- EuTiSbO6 in P312, no. 149: r²SCAN μ_0M_s 0.60 T
- Mn2P5O15 in P2/c: r²SCAN+U μ_0M_s 0.38 T, Fermi-level spin polarization 100 %
- La3Ag4In4 in Immm: r²SCAN μ_0M_s 0.042 T, Fermi-level spin polarization 3 %
- Sc2ZrZn6 in P6/mmm, no. 191: r²SCAN μ_0M_s 0.071 T, Fermi-level spin polarization -2 %
- CsTlPuTe3 in P21/m, no. 11: r²SCAN+rVV10 μ_0M_s 0.22 T, Fermi-level spin polarization 79 %
- Ba3ZnP3 in Cmce, no. 64: r²SCAN+rVV10 μ_0M_s 0.032 T, Fermi-level spin polarization -29 %
- ordered CeI1.5Cl1.5 in P-6, no. 174: r²SCAN+U μ_0M_s 0.091 T
- BaAm2S4 in Pnma, no. 62: r²SCAN+rVV10 μ_0M_s 0.76 T, Fermi-level spin polarization 100 %
- CaAg2CoF6 in P21/c: r²SCAN+U μ_0M_s 0.25 T
- CoNi2 in P-3m1: r²SCAN μ_0M_s 1.21 T, Fermi-level spin polarization -72 %
- Ag2Cr3NbS8 in C2, no. 5: r²SCAN μ_0M_s 0.39 T
- BiNpPuO2 in Cmcm, no. 63: r²SCAN μ_0M_s 0.96 T, Fermi-level spin polarization 71 %
- Pb2USe4 in Pbam: r²SCAN+rVV10 μ_0M_s 0.11 T
- Ni6InBi in P4/mmm, no. 123: r²SCAN μ_0M_s 0.034 T, Fermi-level spin polarization -52 %
- Ca19In8N7 in Fm-3m, no. 225: r²SCAN μ_0M_s 0.011 T, Fermi-level spin polarization 15 %
- LaMn2AmO6 in Pmc21, no. 26: r²SCAN+U μ_0M_s 0.19 T
- Ca3PuTi4O12 in Pm: r²SCAN+U μ_0M_s 0.31 T, Fermi-level spin polarization 98 %
- CoPd4Pt4 in I4/mmm, no. 139: r²SCAN μ_0M_s 0.46 T, Fermi-level spin polarization -38 %
- IrF4 in P212121, no. 19: r²SCAN μ_0M_s 0.19 T
- Li2CaNpF8 in C2, no. 5: r²SCAN+U μ_0M_s 0.24 T
- V2OF5 in Pc, no. 7: r²SCAN+U μ_0M_s 0.35 T
- La12Si6Bi in Im-3, no. 204: r²SCAN μ_0M_s 0.056 T, Fermi-level spin polarization 68 %
- CsPb2MnBr8 in P-1: r²SCAN+U+rVV10 μ_0M_s 0.12 T, Fermi-level spin polarization 100 %
- Cs2NbV3F12 in R-3m, no. 166: r²SCAN+U μ_0M_s 0.38 T
- C20H20N6NiO10 in P-1: r²SCAN+rVV10 μ_0M_s 0.044 T
- NiV3(PO4)6 in P1, no. 1: r²SCAN+U μ_0M_s 0.028 T
- C7H7ClCoN2O4 in C2/c, no. 15: r²SCAN+rVV10 μ_0M_s 0.16 T
- C6H20CuN10 in P-1, no. 2: r²SCAN+rVV10 μ_0M_s 0.039 T
- BaFe12O19 in P63/mmc: r²SCAN+U μ_0M_s 0.66 T [expt.: saturation magnetisation = 0.478 T (hexagonal)]
- Cs4Y3USe8 in R-3m, no. 166: r²SCAN+rVV10 μ_0M_s 0.067 T
- RbNa2(O2)2 in P1, no. 1: r²SCAN μ_0M_s 0.11 T, Fermi-level spin polarization -100 %
- CaFeTeO6 in P312, no. 149: r²SCAN+U μ_0M_s 0.41 T